DFT results

Crystal  Space group  System  Method  Remark  Result
adsorbed H$_{2}$O on Si-terminated Mo$_{5}$Si$_{3}$(110)  -  -  r2SCAN+rVV10//rev-vdW-DF2  the same calculation in rev-vdW-DF2 missed its lab check  adsorption energy E$_{ads}$ (negative = bound) -0.55 eV
CH$_{3}$C(CH$_{3}$)O adsorbed on Al-terminated γ-TiAl(110)  -  -  detailed balance with unit sticking on optB88-vdW//rev-vdW-DF2  the same calculation in rev-vdW-DF2 missed its lab check on binding energies  log10 of the rate constant for desorption in s⁻¹ at 200 °C 1.1; log10 of the rate constant for desorption in s⁻¹ at 300 °C 4.2; log10 of the rate constant for desorption in s⁻¹ at 400 °C 6.3
amorphous InGaZnO4  -  H atom (neighbours In at 1.92 Å (which has 5 O), In at 1.97 Å (5 O); nearest O at 2.69 and 2.74 Å) at interstitial H (charge -1; as H on metal; nearest metals In at 1.9 Å, In at 2.0 Å, Zn at 3.3 Å, Zn at 3.3 Å and Ga at 3.3 Å)  LAK on r2SCAN geometries  such values missed their lab check, which had only other elements; a learned potential made the glass; usually not the lowest form at this charge  ²H QCC (C_Q) 0.054 MHz; EFG tensor asymmetry 0.23
formation of HN(CH$_{3}$)$_{2}$* and Al* from Al(N(CH$_{3}$)$_{2}$)* and H* on the Al/Ni-terminated (110) surface of NiAl  -  -  rev-vdW-DF2  this method puts whole depositions too far uphill  ΔE$_{r}$ (each adsorbed species calculated separately) 0.62 eV
gaseous GeCl3I  -  name: trichloroiodogermane  ωB97M-V without VV10//ωB97X-D3(BJ)  not checked against measurements  α$_{iso}$ (static, electronic) 15.7 Å^3
amorphous In-Zn oxide (In:Zn = 1:2)  -  O atom (bonded to 2 In and 2 Zn; 3.01 Å from the defect) at an O vacancy (charge 0; the missing O was bonded to 2 In and 3 Zn; nearest metals Zn at 2.0 Å, In at 2.0 Å, Zn at 2.1 Å, In at 2.2 Å and Zn at 2.5 Å)  HSE06 on r2SCAN geometries  such values missed their lab check; a learned potential made the glass; it may ionize in a larger cell  ¹⁷O C_Q 1.97 MHz
hexagonal GeO$_{2}$  -  H in an interstitial position complexed with an O vacancy (H$_\text{i}$–V$_\text{O}$), charge 0, spin 1/2, about C1 symmetry, nucleus: O with 1 H at 0.98 Å and 2 Ge at 1.80 to 2.17 Å, 3.75 Å from the atom with the most spin  PBEsol on HSE06 geometries  this charge is never the stable one  ¹⁷O hyperfine coupling (A$_{xx}$ + A$_{yy}$ + A$_{zz}$)/3 -41.1 MHz; axial component of the ¹⁷O hyperfine tensor, (A∥ − A$_{iso}$)/2 -2.66 MHz; ¹⁷O quadrupolar coupling constant C$_{Q}$ 7.96 MHz; integrated spin magnetization in the atom's Voronoi volume 0.021 electrons
bare copper(111)  -  HfCl4 adsorbed on a full inhibitor layer of acetylacetone (enol) (bound by Hacac → C5H7O2* + ½ H2; 2.7 per nm²), cell footprint 1.48 nm²  r2SCAN+rVV10  not checked against measurements; the inhibitors move aside, over an unknown barrier  molecular E$_{ads}$, negative for exothermic adsorption -2.15 eV
the gas-phase dissociative electron attachment e⁻ + ZrCl2Br2 → ZrClBr2⁻ + Cl  -  -  ωB97M-V//ωB97X-D3(BJ)  not checked against measurements; a ground state's spin is unsure  reaction threshold energy from thermochemistry at 0 K 3.34 eV
cobalt–ligand bond scission Co(CH$_{3}$C(O)CHC(CH$_{2}$)O)* → Co* + CH$_{3}$C(O)CHC(CH$_{2}$)O* on Al/Co-terminated CoAl(110)  -  -  harmonic transition-state theory on optB88-vdW//rev-vdW-DF2  the same calculation in rev-vdW-DF2 missed its lab check on barriers; the program warned about an electronic state; the saddle has no imaginary mode on a rigid slab  log10 of the site-normalized backward rate constant in s⁻¹ at unit coverages, 300 °C 8.9
GaAs (space group F-43m) doped with 6.9×10²⁰ cm⁻³ C occupying 3.12% of the As sublattice  -  ordered neutral dopants, r2SCAN lattice parameters of the pristine host, site symmetry -43m  r2SCAN  not checked against measurements  mean NN distance d$_{NN}$ of C 2.055 Å; C off-centering distance 0.00 Å; average nearest-neighbor distance of the replaced atom in the undoped crystal 2.454 Å
clean Si-Co-Si trilayer-terminated CoSi$_{2}$(111)  -  surface Co atom (bonded to 7 Si, and to Cl and Mo of the adsorbate; 0.4 Å below the adsorbate-free surface's top heavy atom) beside reacted MoCl5 (split into Cl3Mo (on Co and Si), Cl (on Co and Si) and Cl (on Si)), at a coverage of 0.91/nm²  RPBE ΔSCF on r2SCAN+rVV10 geometries  its lab check passed, but had no case like this; its calibration, in a metal, may not carry over; other products may be lower  binding energy of the Co 2p3/2 photoemission line (zero at the Fermi level, calibrated using one measured line) 778.44 eV
a-In–Ga–Zn–O with cation ratio In:Ga:Zn = 1:2:1  -  O atom (bonded to 1 In, 2 Ga and 1 Zn at 1.85 to 2.19 Å), defect-free, melt-quenched sample 2  LAK on r2SCAN geometries  such values missed their lab check; a learned potential made the glass; the sign means little, as η is near 1  ¹⁷O C_Q 2.87 MHz
one-layer-thick MoS$_{2}$ with 2.9 × 10¹⁴ S atoms/cm² each replaced by 2 O  -  reaction S(surface) + O2(g) → 2 O(surface) + 1/2 S2(g), simulation cell with a 1.40 nm² cross-section parallel to the surface  RPBE//r2SCAN+rVV10  not checked against measurements; a rebuilt layer, which a real surface needn't reach; this coverage is unstable against its neighbours, or a lower structure was missed  average reaction energy from zero to this coverage -0.94 eV
Ru(0001) with a terrace Cl coverage of 4.0 nm⁻²  -  etch step *RuO2 + *Cl → RuO2Cl(g) (the Ru is an adatom, and takes Cl from the terrace), simulation cell with a 1.01 nm² cross-section parallel to the surface  rev-vdW-DF2//r2SCAN+rVV10  not checked against measurements; a higher saddle may lie on the way  kinetic barrier 0.64 eV; reverse barrier height referenced to the adsorbed products 0.07 eV
Cu monomer on a monolayer of Au strained pseudomorphically to W(110)  -  -  r2SCAN+rVV10  not checked against measurements; the added element's arrangement is assumed  minimum activation energy for surface diffusion by hopping 0.348 eV; adatom–surface atom exchange barrier, E$_{ex}$ 0.651 eV
TaSi$_{2}$  P6$_{2}$22  W in an interstitial position (W$_\text{i}$)  RPBE on r2SCAN geometries  not checked against measurements  W defect formation energy (reference: elemental bulk W) 5.31 eV
the second intermediate in the aqueous cleavage of the Si-N bond of Si(NH2)2F-NHSiH3 (a cluster model of silicon nitride) by HF2⁻  -  no further explicit waters, etchant at 1 mol/L, associative path; at this point: adduct  ωB97M-V/SMD//B3LYP-D4  -  Wiberg bond order between the central Si and the leaving N 0.51; intrinsic atomic orbital (IAO) charge on the Si center 1.84 e; IAO charge on the leaving N -1.00 e
RuSi  Pm$\bar{3}$m  W substituting for Si (W$_\text{Si}$)  PBEsol  not checked against measurements  formation energy above that of the most favorable W site, at the Ru-rich extreme where the formation energy of a native defect falls to zero 1.10 eV; formation energy above that of the most favorable W site, at the Si-rich extreme where the formation energy of a native defect falls to zero 4.21 eV; E$_{f}$ − E$_{f}$,min for W sites at mid-range chemical potentials 2.66 eV
unsupported 5-cation-layer slab model of the rutile (P42/mnm) SnO$_{2}$ (001) surface  -  adsorbate-free  one-shot HSE06 on r2SCAN+rVV10 orbitals and geometries  this method missed its lab check; the k-mesh can miss a band edge  ionisation potential from the bulk valence band maximum averaged over the two faces 7.61 eV
surface-bound CH$_{3}$CH on silicon-terminated tetragonal WSi$_{2}$(112)  -  -  RPBE//rev-vdW-DF2  the same calculation in rev-vdW-DF2 missed its lab check; the surface itself rearranges  energy of formation from CH$_{4}$(g) and H$_{2}$(g) 1.80 eV
Si$_{27}$C$_{18}$O$_{45}$H$_{54}$ model of porous organosilicate glass (SiCOH) with two methyls for every three silicon atoms  -  one H2 molecule  rev-vdW-DF2 on r2SCAN+rVV10 geometries  not checked against measurements; the glass is a bond-switching model  dissolution energy at the most favourable site (referenced to the free gas, negative for binding, 5-cell median) -0.10 eV
cleavage of adsorbed SiF$_{2}$N(CH$_{3}$)$_{2}$ into adsorbed SiFN(CH$_{3}$)$_{2}$ and one F adatom on the Si-terminated (021) face of TiSi$_{2}$ in the C49 structure (lattice constants ordered a < c < b)  -  -  rev-vdW-DF2  not checked against measurements  ΔE$_{r}$ (each adsorbed species calculated separately) 0.08 eV
hydroxylated (101) face of α-cristobalite SiO$_{2}$ with 4.9 OH nm⁻² present as single silanols  -  band of the Si-O stretch of OH bonded to Si (mixed with the motion of the slab's own bonds; 2 modes per cell) at the reacting site after the step O-H* + HfBr4 → O-HfBr3* + HBr, cell covering 1.6 square nanometres  PBEsol  not checked against measurements; the product may have lower forms  IR band intensity per simulation cell (electric field along the surface normal) 38 km/mol
a-In–Ga–Zn–O with cation ratio In:Ga:Zn = 1:1:4  -  In atom (with a share of the trapped electrons; neighbours O at 2.17, 2.17 and 2.43 Å; nearest metal Zn at 2.70 Å; 1.08 Å from the defect) at an O vacancy (charge 0; the missing O was bonded to 1 In, 1 Ga and 1 Zn; nearest metals In at 1.1 Å, Zn at 1.8 Å, Ga at 2.9 Å, Zn at 3.1 Å and Zn at 3.3 Å)  LAK ΔSCF on r2SCAN geometries  not checked against measurements; a learned potential made the glass  In 3d binding energy relative to the average for indium in the defect-free film 0.25 eV
Ru-for-Rh substitution at the Σ5 (310)[001] symmetric tilt grain boundary in RhAl of CsCl type  -  areal solute density 1/0.84 nm⁻²  PBEsol  not checked against measurements  ΔE$_{seg}$ for the lowest-energy segregation site, bulk RhAl substitutional reference (negative = attractive) 0.16 eV
gas-phase reaction Al(CH3CH(CH3)O)(CH3)2 + SiH(NH2)3 → AlH(CH3CH(CH3)O)(CH3) + Si(CH3)(NH2)3  -  second reactant: a molecular model of a hydride on nitride; surface modeled: silicon nitride  transition-state theory with Eckart tunneling on PBE0-D3(BJ)//ωB97X-D3(BJ)  not checked against measurements; the pair has a much lower bound form, so the molecule may stay on the site instead; another of the model's groups binds in the highest saddle, which may lie too low  log10(k$_{∞}$/cm³ molecule⁻¹ s⁻¹) at 100 °C -22.6; log10(k$_{∞}$/cm³ molecule⁻¹ s⁻¹) at 200 °C -21.6; log10(k$_{∞}$/cm³ molecule⁻¹ s⁻¹) at 300 °C -20.9; log10(k$_{∞}$/cm³ molecule⁻¹ s⁻¹) at 400 °C -20.4
gas-phase reaction Co(iPr-dad)2 → Co(iPr-dad) + iPr-dad  -  iPr-dad: 1,4-diisopropyl-1,4-diazabutadiene  a collision-limit estimate on r2SCAN-D4//PBE0-D3(BJ) with Lindemann falloff  not checked against measurements; a ground state's spin is unsure  log₁₀ k$_{ub}$ (s⁻¹), upper bound at T = 300 °C and p(N$_{2}$) = 100 Pa -8.6
the gas-phase dissociative electron attachment e⁻ + BMeBr2 → BBr2⁻ + CH3  -  -  ωB97M-V//ωB97X-D3(BJ)  not checked against measurements  reaction threshold energy from thermochemistry at 0 K 2.88 eV
fluorinated (10$\bar{1}$0)-oriented wurtzite ZnO, fluorine areal density 11.9×10¹⁴ cm⁻²  -  ligand transfer F* + CCl4 → Cl* + CFCl3, which hands Cl to a top Zn atom (originally bonded to 4 F and 1 O), simulation cell with a 1.34 nm² cross-section parallel to the surface  RPBE//r2SCAN+rVV10  not checked against measurements; the product has a lower form; the surface is metastable, as it has a lower form  ΔE (separated reactants → separated products) 0.66 eV; reaction energy of the product desorption step -0.26 eV
zinc-blende SiGe  F-43m  Cu on Si's site, an ordered alloy, charge -2, spin 1/2, about Cs symmetry, nucleus: Ge with 4 Si at 2.40 to 2.41 Å, 3.99 Å from the atom with the most spin, mean of 2 alike  r2SCAN on HSE06 geometries  the isotropic part lacks core polarization  isotropic component of the germanium-73 hyperfine tensor -9.25 MHz; ⁷³Ge dipolar hyperfine constant T (A∥ = a$_{iso}$ + 2T) -1.59 MHz
MeSO3H adsorbed on amorphous Al2O3 with 7.2 OH per nm²  -  molecularly adsorbed at 0.90 per nm²  ωB97M-V//r2SCAN+rVV10  not checked against measurements; one small patch, and a learned potential made the glass; the surface is metastable, as it has a lower form; at best metastable, as a reacted form is lower in r2SCAN+rVV10  adsorption energy (negative if bound) -1.41 eV